Simulation summary

Within DFT (r2SCAN), a Ga atom (bonded to 4 O; 3.26 Å from the defect) at an O vacancy (charge +2; the missing O was bonded to 2 In, 1 Ga and 1 Zn; nearest metals Zn at 2.0 Å, In at 2.4 Å, Ga at 2.6 Å, In at 2.8 Å and Zn at 3.2 Å) in a-InGaZnO₄ cooled at a rate of 3 × 10¹² K/s (remark: not checked against measurements; a learned potential made the glass; without the cell's charged background, about 0.2 eV higher per unit of positive charge; with the core hole its sign may differ) is found to have an initial-state Ga 1s core-level binding energy shift relative to the Ga average in the defect-free film of -0.38 eV and an initial-state Ga 1s core-level shift (CLS) from the same atom's binding energy in the pristine structure of -0.07 eV.